Calculated properties

With r2SCAN meta-GGA, we obtain for intermetallic Ba4Ga4Al [P42/n, No. 86] a highest zero-field quadrupole resonance frequency of the Ga nuclei of 8.70 MHz and a quadrupole asymmetry parameter for aluminum of 0.00.
With r2SCAN meta-GGA, we obtain for the strontium palladium rhodium oxide SrPd3Rh4O12 [Im-3, No. 204] a highest zero-field quadrupole resonance frequency of the O nuclei of 1.80 MHz.
Calculations on YScMg [P4/nmm] with r2SCAN meta-GGA yield a highest zero-field quadrupole resonance frequency of the Mg nuclei of 0.397 MHz.
Calculations on the barium platinum hafnium oxide Ba2PtHfO6 [Fm-3m, No. 225] with r2SCAN meta-GGA yield a highest zero-field quadrupole resonance frequency of the O nuclei of 2.17 MHz.
Calculations on spinel ZnRh2O4 with r2SCAN meta-GGA yield a highest zero-field quadrupole resonance frequency of the O nuclei of 0.158 MHz.
With r2SCAN meta-GGA, we obtain for the potassium lead uranium oxide K2PbUO6 [Fm-3m, No. 225] a highest zero-field quadrupole resonance frequency of the O nuclei of 1.53 MHz.
Calculations on intermetallic MnFe3Co4 [Im-3m, No. 229] with r2SCAN meta-GGA yield a highest zero-field quadrupole resonance frequency of the Co nuclei of 3.09 MHz.
With r²SCAN+rVV10, we obtain for the francium sodium thallium iodide Fr2NaTlI6 [Fm-3m, No. 225] a highest zero-field quadrupole resonance frequency of the I nuclei of 221 MHz.
With r2SCAN meta-GGA, we obtain for the barium zirconium titanium oxide Ba2ZrTiO6 [Fm-3m, No. 225] a highest zero-field quadrupole resonance frequency of the O nuclei of 0.183 MHz.
Calculations on the lanthanum cobalt scandium oxide La2CoScO6 [Fm-3m, No. 225] with r²SCAN+U yield a highest zero-field quadrupole resonance frequency of the O nuclei of 0.553 MHz.
Calculations on the calcium rhodium gallium germanide CaRhGaGe2 [I-4m2, No. 119] with r2SCAN meta-GGA yield a highest zero-field quadrupole resonance frequency of the Ga nuclei of 1.82 MHz, a V_zz at the Ge nucleus of 5.71 ×10²¹ V/m², a quadrupole asymmetry parameter for germanium of 0.98, a Ge NQCC (absolute value) of 27.1 MHz and a highest zero-field quadrupole resonance frequency of the Ge nuclei of 4.13 MHz.
Calculations on double perovskite Ba2LuIrO6 with r2SCAN meta-GGA yield a highest zero-field quadrupole resonance frequency of the O nuclei of 1.36 MHz.